| Crystal | Space group | System | Method | Remark | Result | observed |
|---|---|---|---|---|---|---|
| LaZrSbO6 | P312 | - | MACE-MPA-0 (machine-learned potential) | - | min. optical phonon freq. at Γ (imag. as negative) 92.95 cm-1 | - |
| Hf2CSn MAX phase | - | - | HSE12s | - | DOS near EF (about ±0.2 eV) 0.296 states/eV per atom | - |
| CaAgSI | R-3m | - | DFT (LDA) | - | min. optical phonon freq. at Γ (imag. as negative) 33.03 cm-1 | - |
| Hf2N2O | I4/mmm | - | hybrid DFT (HSE06) | - | calculated electronic band gap 3.02 eV | - |
| B2NP | Pmn21 | under an applied pressure of 12 GPa | PBEsol+D3(BJ) | - | volume per atom 8.1 Å3/atom | - |
| SbScO3 | R3m | - | PBEsol+SOC | - | effective mass of electrons 0.60 m0 | - |
| potassium iridium sulfide (KIrS2) | P63/mmc | - | PET-OMAD-S (machine-learned potential) | - | arithmetic mean of the Voigt and Reuss shear moduli 37.20 GPa; aggregate Young's modulus Y (VRH) 95.09 GPa; elastic modulus C11 161.7 GPa; elastic modulus C12 66.18 GPa; elastic modulus C13 44.53 GPa; elastic modulus C33 72.26 GPa | - |
| PtGeSi | P4/nmm | - | SevenNet-0 (machine-learned potential) | - | volume per atom 17.4 Å3/atom | - |
| Sc4S3O3 | C2 | - | DFT (LDA) | doubtful: it includes the strain energy of another functional's geometry | enthalpy of formation -2.92 eV/atom | - |
| In5PAs2Sb2 | Imm2 | [100], [001] shear strain component = +2.4% | DFT-PBEsol | without LO-TO splitting | highest-frequency Γ mode without LO–TO splitting 305 cm-1 | - |
| MgCd2HgTe4 | P-42m | - | SCAN+rVV10 | - | calculated electronic band gap 0.85 eV | - |
| Y4PSb3 | Cmmm | using the Sc4PSb3 cell parameters | PET-OMat-S (machine-learned potential) | - | min. optical phonon freq. at Γ (imag. as negative) 70.83 cm-1 | - |
| intermetallic VNb2 | I4/mmm | - | PET-OMat-S (machine-learned potential) | without LO-TO splitting | highest-frequency Γ mode without LO–TO splitting 194 cm-1 | - |
| CdZn4SSe4 | I-4m2 | - | hybrid DFT (HSE06) | - | calculated electronic band gap 2.21 eV | - |
| scheelite strontium tungstate | - | uniaxial [110] strain of -1.5% | DFT (r2SCAN) | - | min. optical phonon freq. at Γ (imag. as negative) 73.04 cm-1; mean high-frequency relative permittivity 3.356; direction-averaged n(0) 1.832 | unstrained SrWO4 (scheelite, I41/a): refractive index = 1.9157 (single crystal, at 435.8 nm, along c, minimum deviation prism) |
| TiCoIrSn | I-4m2 | - | hybrid DFT (HSE06) | doubtful: the average over energy may be far from the value at the Fermi level itself, and can even change the other way | DOS near EF (about ±0.2 eV) 0.084 states/eV per atom | - |
| intermetallic Mg2CoSn | P63/mmc | uniaxial [11-20] strain of +2% | r2SCAN+rVV10 | - | DOS near EF (about ±0.2 eV) 0.573 states/eV per atom; elastic strain energy 3.107 meV/atom; uniaxial stress (tension positive) 2.563 GPa | - |
| lithium oxide (LiO8) | P-1 | - | HISS | - | DOS near EF (about ±0.2 eV) 0.304 states/eV per atom | - |
| intermetallic MgCaPt2Al2 | P-3m1 | - | hybrid DFT (HSE06) | - | calculated electronic band gap 0.00 eV | - |
| scandium indium bismuth oxide (ScIn3Bi2O4) | Amm2 | - | DFT-PBEsol | doubtful: the cell and its end members may not have kept one structure | E_mix (ref. Sc2BiO2 and In2BiO2, both I4/mmm) 7.585 meV/atom | - |
| Y2ScAg | P4mm | - | hybrid DFT (HSE06) | - | volume per atom 27.3 Å3/atom | - |
| VWS2Se2 | Cm | using the MoWS2Se2 cell parameters | PBEsol+DMFT | - | largest persistent d-electron local moment in the paramagnet 0.353 μ_B; maximum instantaneous local moment of a d shell 1.827 μ_B; m*/m_band 1.256 | - |
| intermetallic Ti2PtAl3 | Cmmm | - | HISS | - | calculated electronic band gap 0.00 eV | - |
| barium calcium antimonide (BaCaSb) | P4/nmm | - | DFT-PBEsol | doubtful | electrical resistivity at 300 K 237.5 μΩ-cm | - |